Computed values

Formula	Symmetry	System	Functional	Remark	Result
amorphous In-Ga-Zn-O (In:Ga:Zn = 10:1:1)	-	In atom (neighbours O at 2.13, 2.15, 2.18, 2.36 and 2.41 Å; H at 1.84 Å; nearest metal In at 3.00 Å; 1.84 Å from the defect) at an O vacancy holding one H (charge -1; as H on metal; the missing O was bonded to 3 In; nearest metals In at 1.8 Å, In at 2.2 Å, In at 2.2 Å, In at 2.9 Å and In at 3.6 Å)	DFT-r2SCAN	such values missed their lab check, which had only other elements; a learned potential made the glass; it may ionize in a larger cell; metals trap two of the electrons, and in HSE06 such forms are almost never as stable as charge +1	quadrupole coupling C_Q of ¹¹⁵In 152 MHz; field-gradient asymmetry η 0.26
Mo segregant at the N-terminated Cu(111)/TiN(111) coincidence interface	-	interfacial solute density of one atom per 0.66 nm², 4:3 surface cells in coincidence at 30°, TiN side strained by -2.4% and -2.4%	DFT-r2SCAN	not checked against measurements; an idealized interface, with no sites tried inside the TiN; the two sides sheared, so it depends on the coverage	free-surface segregation energy from a substitutional site in bulk Cu (negative if bound) (solute on the TiN fracture surface) -2.68 eV
anatase TiO2 (I41/amd) doped with W on 3.12% of the Ti sites (9.1×10²⁰ cm⁻³)	-	non-SOC calculation, ordered array of neutral impurities, host at its undoped r2SCAN lattice constants	DFT-r2SCAN	the same calculation in HSE06 missed its lab check	optical effective mass of the electrons 1.15 m_e; unscreened plasma energy 1.48 eV
a free-standing (001) film of 6 cation layers cut from antipolar orthorhombic (Pbca) ZrO2	-	indexed on a 10.1 × 5.3 × 5.1 Å cell, at -3% biaxial strain, bare	one-shot HSE06 on r2SCAN+rVV10 orbitals and geometries	not checked against measurements; it may have no barrier to the lower form; only metastable	surface energy (mean of both faces, relative to the equally strained crystal) 1.7 J/m2; energy relative to the bulk monoclinic (P21/c) phase without strain 573.5 meV per cation
Sn-doped Σ19 (116)[1-10] symmetric tilt grain boundary of bcc Mo	-	solute in place of Mo, solute density per area 1.63 nm⁻²	PBEsol + Landauer transport	the same calculation in r2SCAN missed its lab check on pure metals' clean boundaries; may not be converged	specific resistance added to the clean boundary's 0.043 fΩ m²; specific resistance 0.863 fΩ m²; mean electron reflection probability 52.3 %; Landauer conductance per area 0.6061 ×10¹⁵ S/m²
amorphous GaZnO_x (Ga/Zn = 1/2)	-	Ga atom (bonded to 4 O; 3.14 Å from the defect) at an O vacancy holding one H (charge -1; as H on metal; the missing O was bonded to 1 Ga and 2 Zn; nearest metals Zn at 1.4 Å, Ga at 1.6 Å, Zn at 2.3 Å, Zn at 3.2 Å and Zn at 3.3 Å)	DFT-r2SCAN	such values missed their lab check; a learned potential made the glass; metals trap two of the electrons, and in HSE06 such forms are almost never as stable as charge +1; the sign means little, as η is near 1	quadrupole coupling C_Q of ⁷¹Ga 25.6 MHz; field-gradient asymmetry η 0.91
single Si vacancy in the near-interface region of Al2O3 on (001)-oriented Si	-	8.6 Å into the Si from interface 2, the lower (001) face of Si against Al2O3, at a site bonded to 4 Si	DFT-HSE06	one site in one model; one charge is only metastable; a nearby site is lower; a lower state of another sort isn't counted; not converged with the cell's size; this method missed its lab check	vertical level above valence band of Si (charge -2 to -3) 1.48 eV; relaxation energy after the vertical transition (charge -2 to -3) 0.13 eV; vertical level above valence band of Si (charge -3 to -2) 1.18 eV; relaxation energy after the vertical transition (charge -3 to -2) 0.17 eV; mass-weighted displacement ΔQ between the charge states (-2/-3) 2.2 amu^½ Å
InGaZnO4 in the amorphous state	-	O atom (bonded to 1 In, 1 Ga and 1 Zn; to 3 In, 1 Ga and 1 Zn without the defect; 3.83 Å from the defect) at an O vacancy with one H 2.3 Å away (charge -1; as H on metal; the missing O was bonded to 3 In and 1 Ga; the metals nearest to the vacant site are In at 1.9 Å, In at 1.9 Å, Ga at 2.1 Å, In at 2.6 Å and Ga at 3.6 Å)	DFT-r2SCAN	such values missed their lab check; a learned potential made the glass; it may ionize in a larger cell; metals trap two of the electrons, and in HSE06 such forms are almost never as stable as charge +1	quadrupole coupling C_Q of ¹⁷O 3.06 MHz; field-gradient asymmetry η 0.29
4H-SiC	-	P incorporated on the Si sublattice paired with Ti incorporated on the Si sublattice (P_Si–Ti_Si), 4H polytype, charge 0, spin 1/2, on the quasi-cubic site of Si and the quasi-cubic site of Si, about C1 symmetry, nucleus: Si with 4 C at 1.84 to 1.90 Å, 3.19 Å from the atom with the most spin	DFT-HSE06	the isotropic part lacks core polarization	isotropic ²⁹Si hyperfine coupling a -32.0 MHz; axial ²⁹Si hyperfine coupling b (A∥ = a + 2b) -1.26 MHz
OH-covered monoclinic HfO2(-111) (2.3 terminal OH nm⁻², 2.3 bridging OH nm⁻²)	-	those unreacted O-H bonds that were held in place (4 per cell) around the step OH* + MeSO3H → O3SMe* + H2O, cell area 1.3 nm²	finite-field PBEsol	not checked against measurements; each bond is taken as a local mode	summed infrared intensity of their stretches (before the step, field normal to the surface) 104 km/mol
clean amorphous Al2O3	-	C atom (in C5H7O2; bonded to H and 2 C) of reacted acetylacetone (enol) (split into C5H7O2 (on Al) and H (on O)), adsorbate coverage of 0.90 per nm²	PBEsol ΔSCF on r2SCAN+rVV10 geometries	not checked against measurements; one small patch, and a learned potential made the glass; other products may be lower	core-level C 1s binding-energy shift (relative to C bonded to H and 2 C in gaseous Hacac) 0.32 eV
gaseous Ga(OAc)3	-	name: tris(acetato)gallium	binary-encounter-Bethe (BEB) theory on Hartree-Fock orbitals with an ωB97M-V threshold	not checked against measurements	total electron-impact ionization cross section at 12 eV 0.160 Å²; total electron-impact ionization cross section at 15 eV 1.07 Å²; total electron-impact ionization cross section at 20 eV 4.72 Å²
p(2×2) asymmetric-dimer reconstruction of clean Si(100)	-	Cl atom (in Cl3Si; bonded to Si; one of 3 alike) of the adsorbed product of the step SiCl3* → SiCl2* + Cl* (earlier: Si2Cl6 dissociates at its bond to SiCl3; SiCl3 = trichlorosilyl), adsorbate coverage of 0.85 per nm²	PBEsol ΔSCF on r2SCAN+rVV10 geometries	not checked against measurements; the product may have lower forms	core-level Cl 2p3/2 binding-energy shift (relative to Cl bonded to Si in gaseous Si2Cl6) -1.84 eV
the aqueous cleavage of the Si-N bond of Si(NHSiH3)2(NH2)-NH2 (a cluster model of silicon nitride) by water (helped by NH3)	-	3 further explicit waters, etchant at 1 mol/L, associative path	r2SCAN-D4/SMD//B3LYP-D4	this method missed its lab check; the change with temperature is unreliable; ωB97M-V's Si-N barriers are far below those from measured etch rates	log10 of the Eyring rate per bond in s⁻¹ (80 °C, 1 mol/L of etchant) 2.9
the second transition state in the aqueous cleavage of the Ga-N bond of GaCl2(H2O)-NHGa(OH)2(H2O) (a cluster model of GaN) by HF	-	3 further explicit waters, etchant at 1 mol/L, a path on which the metal first binds the new group; at this point: Ga-N breaks	ωB97M-V/SMD//B3LYP-D4	-	Ga-N Wiberg bond order (bond to the leaving group) 0.08; intrinsic atomic orbital charge on the central Ga 1.09 e; intrinsic atomic orbital charge on the leaving N -0.98 e
aqueous [Ga(C9H6NO)(H2O)4]²⁺ ion	-	octahedral, singlet, ligand bound by 1 phenolic O and 1 ring N; ligand, in any protonation state: 8-hydroxyquinolinate	B3LYP-D4/C-PCM with no outer waters	-	highest harmonic wavenumber 3795 cm-1
amorphous In-Ga-Zn-O (In:Ga:Zn = 3:2:1)	-	O atom (bonded to 2 In and 2 Ga at 1.88 to 2.39 Å), pristine, quenched model 4	HSE06 on r2SCAN geometries	such values missed their lab check; a learned potential made the glass	quadrupole coupling C_Q of ¹⁷O -2.46 MHz
α-quartz GeO2	P3_121	F incorporated on the O sublattice paired with F incorporated on the O sublattice (F_O–F_O), charge +1, spin 1/2, about C1 symmetry, nucleus: O with 2 Ge at 1.75 Å, 1.75 Å from the atom with the most spin	DD-PBE0 on HSE06 geometries	this charge is never the stable one	isotropic ¹⁷O hyperfine coupling a -77.2 MHz; axial ¹⁷O hyperfine coupling b (A∥ = a + 2b) -13.8 MHz; quadrupole coupling eQVzz/h of ¹⁷O -7.39 MHz; net spin on the atom (in its Voronoi cell) 0.081 electrons
trimethylsilylated amorphous SiO2 (2.1 OSi(CH3)3 nm⁻², 2.1 OH nm⁻²)	-	etch step (*O)3Si(OH) + HF(g) + NH3(g) → (*O)2SiF(OH) + *OH + NH3(g) (HF breaking the Si-O back bond, with NH3 as the proton's relay), at the Si atom initially coordinated to four O atoms at 1.60, 1.61, 1.62 and 1.65 Å, breaking the 1.61 Å bond, 1.45 nm² supercell	HSE06-D3(BJ)//r2SCAN+rVV10 with a CCSD(T) cluster correction	not checked against measurements; a better way to the gas may need less; one patch of a glass that a learned potential made; one site of one small amorphous model	desorption energy of the gaseous product 0.53 eV
bare (100) face of TiN	-	Br atom (bonded to Ti of the surface; one of 2 alike) of reacted Br2 (split into 2 × Br (on Ti)), adsorbate coverage of 0.86 per nm²	RPBE ΔSCF on r2SCAN+rVV10 geometries	not checked against measurements; other products may be lower	core-level Br 3d5/2 binding-energy shift (relative to Br bonded to Br in gaseous Br2, after adding the adsorbate-free surface's work function) -6.36 eV
a shorted capacitor of polar (Pca21) Hf0.5Zr0.5O2 (001) between Si-ended CoSi2(001) electrodes	-	8 cation planes thick, ordered alloy, fluorite-type CoSi2 strained to fit the film, abrupt single-domain model, polarization counted from cubic fluorite, with 1/2 O removed and 1/2 F added for each outermost cation at its top interface, polarized away from the top interface	HSE06 band edges on the r2SCAN+rVV10 line-up	this method missed its lab check; the electrode is strained by up to 5.1%	electron barrier (interface that the polarization points away from) 1.61 eV; electron barrier (interface that the polarization points toward) 1.93 eV; hole barrier (interface that the polarization points away from) 4.15 eV; hole barrier (interface that the polarization points toward) 3.83 eV
orthorhombic Hf0.5Zr0.5O2 thin film between (111)-oriented TiN electrodes, with 5.6 additional oxygen atoms per square nanometer	-	O atom (bonded to 2 Zr at 2.04 to 2.10 Å and 1 Hf at 2.04 Å; 3.3 Å from the defect's centre; 3.9 Å into the orthorhombic Hf0.5Zr0.5O2 from the electrode's outer plane that the polarization points towards) at Si on Hf's site (2.0 Å into the orthorhombic Hf0.5Zr0.5O2 from the electrode's outer plane that the polarization points towards) in a stack	DFT-r2SCAN	one small model of the interface; the oxide has a head-to-head domain wall; includes a wider rearrangement of the stack; atoms move off their sites	Bader charge of O (ground state) -1.28 e
SiO2 on the polar faces of 4H-SiC	-	C atom (bonded to 4 Si at 1.87 to 1.97 Å; 3.1 Å from the defect's centre; 1.3 Å into the 4H-SiC from the interface at the Si face (0001) of 4H-SiC) at a C vacancy (charge +2; 3.8 Å into the 4H-SiC from the interface at the Si face (0001) of 4H-SiC) in a stack	HSE06 ΔSCF	atoms' shifts narrowly missed their lab check; one small model of the interface	core-level C 1s binding-energy shift (relative to the same atom without the defect) 0.96 eV
Ta(CH3)3Cl2 + PH3 → Ta(CH3)2(PH2)Cl2 + CH4 (gas-phase protonolysis)	-	-	transition-state theory with Eckart tunneling on CCSD(T)//ωB97X-D3(BJ)	the same calculation in ωB97M-V missed its lab check on rates; its basis overbinds saddles with such heavy atoms, so the barrier is probably too low	log10 of the rate constant in cm³ molecule⁻¹ s⁻¹ (100 °C, high-pressure limit) -27.3; log10 of the rate constant in cm³ molecule⁻¹ s⁻¹ (200 °C, high-pressure limit) -24.5; log10 of the rate constant in cm³ molecule⁻¹ s⁻¹ (300 °C, high-pressure limit) -22.7; log10 of the rate constant in cm³ molecule⁻¹ s⁻¹ (400 °C, high-pressure limit) -21.3
Mg_5 cluster on the clean ZrN(100) surface	-	most stable three-dimensional or standing geometry	r2SCAN+rVV10	the program warned about an electronic state	shortest Mg-Mg distance within the cluster 3.08 Å; shortest distance to a surface N atom 2.24 Å; net Hirshfeld spin moment on the cluster 0.4 μB; adhesion energy against the free cluster frozen in this shape (positive if bound) 6.06 eV
O vacancy holding one H in amorphous In-Sn oxide (In:Sn = 5:1)	-	7 electron-trapping sites sampled, Fermi level at the CBM	HISS	a learned potential made the glass; not checked against measurements	share of sites whose stable charge is +1 100 %
Si_Se in free-standing monolayer 1T-SnSe2	-	-	dielectric-dependent range-separated hybrid r2SCAN	the same atoms are lower as another defect; such values missed their lab check	transition level above valence band (+2/+1) 0.99 eV; transition level below conduction band (+2/+1) 1.37 eV; transition level relative to the vacuum level (+2/+1) -6.05 eV; transition level above valence band (+1/0) 1.17 eV; transition level below conduction band (+1/0) 1.19 eV; transition level relative to the vacuum level (+1/0) -5.88 eV
bare, unpassivated (101) surface of the anatase polymorph of TiO2	-	surface Ti atom (bonded to 4 O, and to N of the adsorbate; 0.9 Å below the adsorbate-free surface's top heavy atom) beside the adsorbed product of the step Hf(NMe2)3* → Hf(NMe2)2* + NMe2* (earlier: Hf(NMe2)4 dissociates at its bond to NMe2), adsorbate coverage of 0.86 per nm²	HSE06 ΔSCF on r2SCAN+rVV10 geometries	its lab check passed, but had no case like this; its calibration, in a metal, may not carry over; the product may have lower forms; less sure, as electrons probably drifted into a level that the hole pulls down; less sure for a transition metal in a compound	core-level Ti 2p3/2 binding energy (from the vacuum level of the adsorbate-free surface, calibrated to one measured line) 462.77 eV
the gas-phase protolysis Mo((CH3)3CN)2(N(CH3)2)2 + CH3OH → Mo((CH3)3CN)2(N(CH3)2)(CH3O) + HN(CH3)2	-	-	ωB97M-V//ωB97X-D3(BJ)	this method missed its lab check on activation energies	activation enthalpy at 298 K (from separated reactants, singlet path) 0.2 kJ/mol
AlAs	F-43m	in shear on (001) along [100], other stresses relaxed	DFT-r2SCAN	-	true shear stress (at 1.4% shear strain) 0.83 GPa; true shear stress (at 3.5% shear strain) 2.05 GPa; true shear stress (at 7% shear strain) 4.09 GPa; true shear stress (at 10.5% shear strain) 6.10 GPa; true shear stress (at 14% shear strain) 8.06 GPa; true shear stress (at 17.5% shear strain) 9.93 GPa
Si0.5Ge0.5 grown pseudomorphically on Si(001)	-	Ge atom (bonded to 1 Si at 2.41 Å and 2 Ge at 2.48 to 2.50 Å; 2.0 Å from the defect's centre; 6.1 Å into the Si0.5Ge0.5 from the interface) at a Si vacancy (charge -2; 4.9 Å into the Si0.5Ge0.5 from the interface) in a stack	HSE06 ΔSCF	atoms' shifts narrowly missed their lab check; one small model of the interface	core-level Ge 2p binding-energy shift (relative to the same atom without the defect) -1.16 eV
CH3N(CH2)CH3(ads) → CH3N(CH2)CH2(ads) + H(ads) on Al/Cu-terminated θ-CuAl2(101)	-	-	optB88-vdW//rev-vdW-DF2	not checked against measurements	reaction energy (each species adsorbed separately) 0.47 eV